First-principles data

Q: What does GGA-PBE give for As1 Ga1 Mn3 (P4/nmm)?
A: The enthalpy of formation is -0.1 eV per atom.

Task: estimate the r²SCAN result for FeBO3 (P-31c).
Answer: enthalpy of formation -2.1 eV per atom

Task: estimate the r²SCAN result for Cu3 Mg2 Mn1 (R-3m).
Answer: magnetic moment 0.0 μB/atom

Q: What does r²SCAN give for ordered K<sub>1.5</sub>Na<sub>0.5</sub>CuAs (Pmm2)?
A: The mean atomic volume is 26 Å3/atom.

Q: What does r²SCAN give for Li3Mn3BiAs2 (P-62m)?
A: The magnetic moment is 0.0 μB/atom.

Q: What does r2SCAN+rVV10 give for Br6 Cs2 Ni1 Sn1 (Fm-3m)?
A: The enthalpy of formation is -1.3 eV per atom.

Task: estimate the r2SCAN+rVV10 result for Ba1 Bi1 K1 (Pnma).
Answer: magnetic moment 0.0 μB/atom

Q: What does r²SCAN give for Au5 In1 (P6<sub>3</sub>22)?
A: The calculated energy gap is 0.0 eV.

Task: estimate the r2SCAN+U result for Mn4 O5 V1 (Immm).
Answer: density ρ 5.39 g/cm³ and formation energy ΔE<sub>cp</sub> relative to the most competing phases 32 meV per atom

Q: What does r2SCAN+rVV10 give for Hf1 Ta3 Te2 (P4mm)?
A: The density ρ is 12.21 g/cm³, the formation energy ΔE<sub>cp</sub> relative to the most competing phases is 112 meV per atom, the cohesion energy is 6.50 eV per atom and the N(E<sub>F</sub>) is 0.52 per eV per atom.

Task: estimate the r²SCAN result for Ga1 In1 Pd1 (P4/nmm).
Answer: enthalpy of formation -0.4 eV per atom

Task: estimate the r²SCAN result for Lu1 Na1 Pb1 (P6<sub>3</sub>/mmc).
Answer: incompressibility 46 GPa

Q: What does r2SCAN+rVV10 give for ordered Rb<sub>0.5</sub>K<sub>0.5</sub>I (R-3m)?
A: The mean atomic volume is 46 Å3/atom.

Q: What does r²SCAN give for CeZn6Al3 (Cmcm)?
A: The enthalpy of formation is -0.2 eV per atom.

Task: estimate the HSE result for K1 Li2 P1 (Pmmn).
Answer: enthalpy of formation -0.6 eV per atom

Q: What does r²SCAN give for Ag1 Na4 Sn4 (I4<sub>1</sub>/a)?
A: The density ρ is 4.75 g/cm³, the formation energy ΔE<sub>cp</sub> relative to the most competing phases is 38 meV per atom, the cohesion energy is 2.44 eV per atom and the N(E<sub>F</sub>) is 0.36 per eV per atom.